{"compound": "trigonal SrRuFeO6", "space_group": "#163", "method": "PBEsol", "remark": "doubtful", "average volume per atom [Å³ per atom]": 12.8}
{"compound": "rhombohedral PtN2O2", "space_group": "#166", "method": "rev-vdW-DF2", "remark": "without LO-TO splitting", "highest optical phonon frequency at Γ [cm-1]": 2430}
{"compound": "monoclinic Zr3Ti2VPd2", "space_group": "#5", "method": "PET-OMat-S (machine-learned potential)", "formation energy per atom [eV/atom]": -0.25}
{"compound": "tetragonal Ba2TcSe4", "space_group": "#139", "system": "biaxial ε_∥ = +2.4%, (100) plane", "method": "vdW-DF-cx", "theoretical bandgap [eV]": 0.00}